First-principles data

pseudomorphic Al0.25Ga0.75N on GaN(0001), Ga atom (bonded to 3 N at 1.98 to 2.10 Å and 1 Ga at 2.67 Å; 1.8 Å from the defect's centre; 1.7 Å into the Al0.25Ga0.75N from the interface at the Ga face (0001) of GaN) at an N vacancy (charge -1; 1.0 Å into the Al0.25Ga0.75N from the interface at the Ga face (0001) of GaN) in a stack
functional: r2SCAN ΔSCF on HSE06 geometries
remark: atoms' shifts narrowly missed their lab check; one small model of the interface; the alloy is an ordered stand-in; includes this model's interface dipole
Ga 2p XPS peak shift towards higher binding energy from the mean peak position inside defect-free GaN: -0.73 eV

a-Ga-Zn-O (cation ratio Ga:Zn = 1:1), Ga atom (neighbours O at 1.81, 1.82 and 1.88 Å; H at 1.66 Å; nearest metal Zn at 2.93 Å; 1.66 Å from the defect) at an O vacancy holding two H (charge +2; as one H on metal and a hydroxyl; the missing O was bonded to 2 Ga and 1 Zn; nearest metals Zn at 1.7 Å, Ga at 1.8 Å, Ga at 3.0 Å, Ga at 3.1 Å and Ga at 3.6 Å)
functional: LAK ΔSCF on r2SCAN geometries
remark: not checked against measurements; a learned potential made the glass; includes a lasting rearrangement of the glass; without the cell's charged background, about 0.2 eV higher per unit of positive charge
XPS chemical shift ΔE_b of the Ga 2p level relative to its mean in the defect-free film: 0.47 eV

a-Ga-Zn-O (cation ratio Ga:Zn = 2:1), Ga atom (neighbours O at 1.87, 1.90, 1.90, 1.94 and 2.03 Å; nearest metal Ga at 2.88 Å), defect-free quenched configuration #8
functional: HSE06 ΔSCF on r2SCAN geometries
remark: not checked against measurements; a learned potential made the glass
XPS chemical shift ΔE_b of the Ga 2p level relative to its mean in the defect-free film: -0.33 eV

a-Ga-Zn-O (cation ratio Ga:Zn = 5:1), Ga atom (with a share of the trapped electrons; neighbours O at 1.89, 1.93 and 2.00 Å; nearest metal Zn at 2.45 Å; 3.59 Å from the defect) at interstitial H (charge -1; as a hydroxyl; nearest metals Ga at 2.3 Å, Ga at 2.6 Å, Ga at 2.7 Å, Zn at 3.0 Å and Ga at 3.2 Å)
functional: LAK ΔSCF on r2SCAN geometries
remark: not checked against measurements; a learned potential made the glass; metals trap two of the electrons; includes a lasting rearrangement of the glass; without the cell's charged background, about 0.2 eV higher per unit of positive charge
XPS chemical shift ΔE_b of the Ga 2p level relative to its mean in the defect-free film: -0.29 eV

amorphous In-Ga oxide (In:Ga = 1:5), Ga atom (neighbours O at 1.83, 1.83 and 1.88 Å; H at 1.52 Å; nearest metal Ga at 2.78 Å; 1.52 Å from the defect) at interstitial H (charge -1; as H on metal; nearest metals Ga at 1.5 Å, In at 2.3 Å, Ga at 2.3 Å, Ga at 3.5 Å and Ga at 3.5 Å)
functional: r2SCAN ΔSCF
remark: not checked against measurements; a learned potential made the glass; usually not the lowest form at this charge; includes a lasting rearrangement of the glass; without the cell's charged background, about 0.2 eV higher per unit of positive charge
XPS chemical shift ΔE_b of the Ga 2p level relative to its mean in the defect-free film: 0.07 eV

SiO2 on the polar faces of GaN, Ga atom (bonded to 2 O at 1.78 to 2.04 Å and 2 N at 1.91 to 1.92 Å; 2.0 Å from the defect's centre; 0.7 Å into the GaN from the interface at the Ga face (0001) of GaN) at an N vacancy (charge 0; spin moment 1 μB; 1.3 Å into the GaN from the interface at the Ga face (0001) of GaN) in a stack
functional: r2SCAN ΔSCF on HSE06 geometries
remark: atoms' shifts narrowly missed their lab check; one small model of the interface; the mean of any spin-split line; atoms move off their sites
E_B(Ga 2p, with defect) − E_B(Ga 2p, same atom without defect): 0.35 eV